{"formula": "Tl3LaNp2S6", "sg": "C2/m", "xc": "r2SCAN+rVV10", "electrons per atom (filled shells, Tl 6s)": 1.9, "band centre from the valence band top (filled shells, Tl 6s) [eV]": -5.02, "electrons per atom (filled shells, Tl 6p)": 0.9, "electrons per atom (filled shells, La 5d)": 1.7, "electrons per atom (filled shells, La 4f)": 0.2, "band centre from the valence band top (filled shells, La 4f) [eV]": -2.30}